Compound, Symmetry, Case, Theory, Remark, Result
ferroelectric SrBi2Ta2O9, -, Li interstitial (Li_i), DD-RSH-CAM + a hydrogenic model with r2SCAN's band mass, a lower state may be missing; this method missed its lab check, (0/+) defect level above the top of the valence band 4.43 eV; (0/+) defect level below the bottom of the conduction band 0.00 eV
4H-SiC, -, "C-site P adjacent to Si-site vanadium, 4H polytype, charge 0, spin 1, on the quasi-cubic site of C and the quasi-cubic site of Si, about C3v symmetry, nucleus: Si with 3 C at 1.86 to 1.88 Å and 1 P at 2.15 Å, 3.72 Å from the atom with the most spin, mean of 3 alike", hybrid DFT (HSE06), the isotropic part lacks core polarization, ²⁹Si isotropic hf coupling (A_xx + A_yy + A_zz)/3 -9.19 MHz; ²⁹Si anisotropic HFCC A_aniso (A∥ = A_iso + 2A_aniso) -0.97 MHz
"Br adsorbed on clean ZrN(100), coverage 1.2 nm⁻²", -, "removal of one surface atom as ZrBr(g), 0.84 nm² cell", rev-vdW-DF2//r2SCAN+rVV10, not checked against measurements; an upper bound, "E_removal (easiest site found, any ligands from the surface) 9.08 eV"
MoCpN(CO) adsorbed on Mo(110) precovered with 10.7 O per nm², -, 1.12 nm² cell, rev-vdW-DF2, "this method missed its lab check on clean surfaces; the layer rearranges into a higher form than its reference, and a lower one may exist; the layer has a lower arrangement that the search missed", "E_form (ref. Mo(s), CH4(g), H2O(g), NH3(g), H2(g)) 4.77 eV; adsorption energy difference from the bare surface (positive if weaker) 1.35 eV"
solid Os(C8H10O)(acac)2 (C8H10O has SMILES C1=CC2CC=CC(C1)O2), -, "molecular crystal, space group P-1, 2 formula units per primitive cell, hypothetical packing copied from the Ru analogue", rev-vdW-DF2, this method missed its lab check on differences between like compounds; this functional's sublimation energies depend on the pseudopotentials, static sublimation energy without vibrational contributions 147.7 kJ mol⁻¹; molar sublimation enthalpy Δ_subH_m(298 K) 141.4 kJ mol⁻¹; rigid-molecule static sublimation energy (in-crystal molecular geometry) 153.7 kJ mol⁻¹; energy change on relaxing an isolated molecule from its crystal geometry -6.0 kJ mol⁻¹
bilayer of H-WSTe (Te-W-S from the bottom) on H-WSTe (S-W-Te from the bottom) in AbA BcB stacking, -, "sites lettered from the bottom, anions in capitals", rev-vdW-DF2 in Quantum ESPRESSO on VASP's geometries, not checked against measurements; a Janus layer's step is sensitive to this code's pseudopotentials, change in electrostatic potential from the bottom vacuum to the top vacuum -17.1 mV
GaN, -, "Ga-site Nb (NbGa), charge 0, spin 1, about C3v symmetry, nucleus: Ga with 4 N at 1.93 to 1.95 Å, 3.24 Å from the atom with the most spin, mean of 6 alike", r2SCAN on HSE06 geometries, -, e²qQ/h for ⁶⁹Ga -4.23 MHz; atomic spin population (Voronoi partitioning) 0.013 electrons
N(CH3)2 on Al-terminated NiAl(100), -, -, optB88-vdW//rev-vdW-DF2, the same calculation in rev-vdW-DF2 missed its lab check, "formation energy relative to CH4(g), NH3(g) and H2(g) 0.29 eV"
gas-phase dipolar dissociation ZrCl3(NSi2H6) + e⁻ → ZrCl3⁻ + NSi2H6⁺ (rearranged) + e⁻, -, -, CCSD(T)//ωB97X-D3(BJ), not checked against measurements; a ground state's spin is unsure, thermodynamic threshold energy at 0 K 9.06 eV
the third transition state in the aqueous cleavage of the Si-Si bond of Si(OH)3-SiF3 (a cluster model of silicon) by water, -, "3 further explicit waters, in pure water, associative path; at this point: H transfer", B3LYP-D4/C-PCM, -, length of the Si–Si bond to the leaving group 4.211 Å; magnitude of the unstable-mode frequency 865 cm⁻¹
HfZrO4, Pc, "Y–H defect pair (Y_Zr–H_i), polar orthorhombic phase, Hf and Zr in alternate (001) planes, charge +1, spin 1/2, about C1 symmetry, nucleus: Zr with 7 O at 2.07 to 2.20 Å and 1 H at 2.43 Å, 3.2 Å from the atom with the most spin", PBEsol on HSE06 geometries, "a lower, rearranged state exists; the isotropic part lacks core polarization", ⁹¹Zr anisotropic hyperfine coupling constant b (A∥ = a + 2b) -0.27 MHz
hydroxylated monoclinic HfO2(001) (bridging OH density 7.6 nm⁻²), -, "band of the bend of OH bonded to two Hf (the 2nd highest in wavenumber of 4 such; 2 modes per cell) at the reacting site before the step O-H* + (O)2HfCl2* → (O)3HfCl* + HCl (earlier: HfCl4 binds at O-H and loses Cl as HCl, then the grafted group loses Cl as HCl to another O-H; one surface proton had also moved), 1.1 nm² cell", rev-vdW-DF2, such values missed their lab check in r2SCAN+rVV10, harmonic vibrational frequency (intensity-weighted average) 794 cm⁻¹